Calculated properties

formula	space group	theory	result
TbNi₄Si	Cmmm	r2SCAN	mean Bader basin volume V_Bader of Tb 15.3 Å3; mean Bader basin volume V_Bader of Ni 12.8 Å3; mean Bader basin volume V_Bader of Si 13.2 Å3
Na₄YbSi₂Te₆	C2	r2SCAN+rVV10	mean Bader basin volume V_Bader of Na 10.3 Å3; mean Bader basin volume V_Bader of Yb 18.3 Å3; mean Bader basin volume V_Bader of Si 16.1 Å3; mean Bader basin volume V_Bader of Te 49.3 Å3
Zr2Ru5GaSi2	P4/mbm	r2SCAN	mean Bader basin volume V_Bader of Zr 13.1 Å3; mean Bader basin volume V_Bader of Ru 18.4 Å3; mean Bader basin volume V_Bader of Ga 12.8 Å3; mean Bader basin volume V_Bader of Si 9.6 Å3
Ta₃WMn₄	Pmmm	r2SCAN	mean Bader basin volume V_Bader of Ta 14.2 Å3; mean Bader basin volume V_Bader of W 16.4 Å3; mean Bader basin volume V_Bader of Mn 13.0 Å3
Ag₂FeF₅	Immm	r2SCAN+U	mean Bader basin volume V_Bader of Ag 18.7 Å3; mean Bader basin volume V_Bader of Fe 7.1 Å3; mean Bader basin volume V_Bader of F 13.1 Å3
C₂₀H₁₈Fe₃N₄O₁₈	P1̄	r2SCAN+rVV10	mean Bader basin volume V_Bader of N 12.0 Å3; mean Bader basin volume V_Bader of H 2.7 Å3; mean Bader basin volume V_Bader of Fe 9.5 Å3; mean Bader basin volume V_Bader of C 7.4 Å3; mean Bader basin volume V_Bader of O 15.6 Å3
Ca2P6O17	P21	r2SCAN	mean Bader basin volume V_Bader of Ca 12.2 Å3; mean Bader basin volume V_Bader of P 2.9 Å3; mean Bader basin volume V_Bader of O 17.6 Å3
KBaI₂Br	Cmcm	r2SCAN+rVV10	mean Bader basin volume V_Bader of K 23.2 Å3; mean Bader basin volume V_Bader of Ba 29.1 Å3; mean Bader basin volume V_Bader of I 57.6 Å3; mean Bader basin volume V_Bader of Br 46.9 Å3
Ba₂AlV₂F₁₁	P3₂	r2SCAN+U	mean Bader basin volume V_Bader of Ba 23.8 Å3; mean Bader basin volume V_Bader of Al 3.0 Å3; mean Bader basin volume V_Bader of V 10.6 Å3; mean Bader basin volume V_Bader of F 13.7 Å3
CrPt₆Al	P4/mmm	r2SCAN	mean Bader basin volume V_Bader of Cr 9.5 Å3; mean Bader basin volume V_Bader of Pt 17.3 Å3; mean Bader basin volume V_Bader of Al 5.1 Å3
8H-Ba₂CrTaO₆	-	r2SCAN+U	mean Bader basin volume V_Bader of Ba 21.3 Å3; mean Bader basin volume V_Bader of Cr 7.7 Å3; mean Bader basin volume V_Bader of Ta 9.0 Å3; mean Bader basin volume V_Bader of O 12.6 Å3
Mn2CrSe3S	Cm	r2SCAN	mean Bader basin volume V_Bader of Mn 11.3 Å3; mean Bader basin volume V_Bader of Cr 10.4 Å3; mean Bader basin volume V_Bader of Se 26.9 Å3; mean Bader basin volume V_Bader of S 24.9 Å3
Ba₂SbO₂SBr	P2₁/m	r2SCAN+rVV10	mean Bader basin volume V_Bader of Ba 26.3 Å3; mean Bader basin volume V_Bader of Sb 22.3 Å3; mean Bader basin volume V_Bader of O 15.8 Å3; mean Bader basin volume V_Bader of S 33.3 Å3; mean Bader basin volume V_Bader of Br 39.7 Å3
Ca₂PdGa₆	C2/m	r2SCAN	mean Bader basin volume V_Bader of Ca 14.0 Å3; mean Bader basin volume V_Bader of Pd 22.7 Å3; mean Bader basin volume V_Bader of Ga 20.2 Å3
TiNi₆Al₃	P2₁/m	r2SCAN	mean Bader basin volume V_Bader of Ti 9.4 Å3; mean Bader basin volume V_Bader of Ni 15.1 Å3; mean Bader basin volume V_Bader of Al 5.6 Å3
La₃Ga₂Si	Pnma	r2SCAN	mean Bader basin volume V_Bader of La 27.4 Å3; mean Bader basin volume V_Bader of Ga 30.3 Å3; mean Bader basin volume V_Bader of Si 24.9 Å3
Gd₂Co₂I	P6̄m2	r2SCAN	mean Bader basin volume V_Bader of Gd 20.1 Å3; mean Bader basin volume V_Bader of Co 19.4 Å3; mean Bader basin volume V_Bader of I 40.4 Å3
Ag₂CrO₄	Fddd	r2SCAN	mean Bader basin volume V_Bader of Ag 17.6 Å3; mean Bader basin volume V_Bader of Cr 7.2 Å3; mean Bader basin volume V_Bader of O 13.5 Å3
Tl₂InUTe₄	P2/m	r2SCAN+rVV10	mean Bader basin volume V_Bader of Tl 32.3 Å3; mean Bader basin volume V_Bader of In 21.7 Å3; mean Bader basin volume V_Bader of U 23.8 Å3; mean Bader basin volume V_Bader of Te 41.0 Å3
GaSnAsO₆	P3̄1c	r2SCAN	mean Bader basin volume V_Bader of Ga 6.6 Å3; mean Bader basin volume V_Bader of Sn 10.1 Å3; mean Bader basin volume V_Bader of As 5.7 Å3; mean Bader basin volume V_Bader of O 11.5 Å3
HfZn₂In	P4/mmm	r2SCAN	mean Bader basin volume V_Bader of Hf 15.7 Å3; mean Bader basin volume V_Bader of Zn 17.0 Å3; mean Bader basin volume V_Bader of In 21.1 Å3
CrON	C2/m	r2SCAN	mean Bader basin volume V_Bader of Cr 7.2 Å3; mean Bader basin volume V_Bader of O 9.7 Å3; mean Bader basin volume V_Bader of N 8.3 Å3
NiIrAs₆	C2/m	r2SCAN	mean Bader basin volume V_Bader of Ni 12.1 Å3; mean Bader basin volume V_Bader of Ir 19.4 Å3; mean Bader basin volume V_Bader of As 19.6 Å3
HgI₂Cl	P1	r2SCAN+rVV10	mean Bader basin volume V_Bader of Hg 25.3 Å3; mean Bader basin volume V_Bader of I 42.9 Å3; mean Bader basin volume V_Bader of Cl 32.4 Å3
Sc₂GeO₅	C2/c	r2SCAN	mean Bader basin volume V_Bader of Sc 8.7 Å3; mean Bader basin volume V_Bader of Ge 7.5 Å3; mean Bader basin volume V_Bader of O 15.3 Å3
ordered Cs₀.₅Rb₀.₅TlI₄	I4̄	r2SCAN+rVV10	mean Bader basin volume V_Bader of Cs 38.8 Å3; mean Bader basin volume V_Bader of Rb 30.1 Å3; mean Bader basin volume V_Bader of Tl 25.5 Å3; mean Bader basin volume V_Bader of I 53.9 Å3
cubic double perovskite Cs₂AgSbI₆	-	r2SCAN+rVV10	mean Bader basin volume V_Bader of Cs 42.8 Å3; mean Bader basin volume V_Bader of Ag 19.8 Å3; mean Bader basin volume V_Bader of Sb 22.7 Å3; mean Bader basin volume V_Bader of I 48.9 Å3
Ti3Mn2Fe	P4/mmm	r2SCAN	mean Bader basin volume V_Bader of Ti 10.3 Å3; mean Bader basin volume V_Bader of Mn 16.9 Å3; mean Bader basin volume V_Bader of Fe 16.8 Å3
BaIn₃Ge₂	C2/m	r2SCAN	mean Bader basin volume V_Bader of Ba 28.1 Å3; mean Bader basin volume V_Bader of In 26.5 Å3; mean Bader basin volume V_Bader of Ge 28.8 Å3
Sc₂WRu₃	P3̄m1	r2SCAN	mean Bader basin volume V_Bader of Sc 9.4 Å3; mean Bader basin volume V_Bader of W 16.1 Å3; mean Bader basin volume V_Bader of Ru 19.6 Å3
Rh2ZnB	R3m	r2SCAN	mean Bader basin volume V_Bader of Rh 15.3 Å3; mean Bader basin volume V_Bader of Zn 12.7 Å3; mean Bader basin volume V_Bader of B 6.1 Å3
RbSnClF₂	Cm	r2SCAN+rVV10	mean Bader basin volume V_Bader of Rb 26.4 Å3; mean Bader basin volume V_Bader of Sn 25.0 Å3; mean Bader basin volume V_Bader of Cl 33.6 Å3; mean Bader basin volume V_Bader of F 16.6 Å3